Formula  System  Functional  Remark  ⁷¹Ga quadrupole coupling constant (C_Q) [MHz]
a-InGaZnO₄ (low density, 5.24 g/cc)  Ga atom (bonded to 5 O; to 4 O without the defect; 2.40 Å from the defect) at interstitial H (charge -1; as a hydroxyl; nearest metals Ga at 2.4 Å, Zn at 2.8 Å, In at 2.9 Å, Ga at 3.0 Å and Ga at 3.2 Å)  HSE06 on r2SCAN geometries  such values missed their lab check; a learned potential made the glass; it may ionize in a larger cell; metals trap two of the electrons, and in HSE06 such forms are almost never as stable as charge +1; includes a lasting rearrangement of the glass  -20.3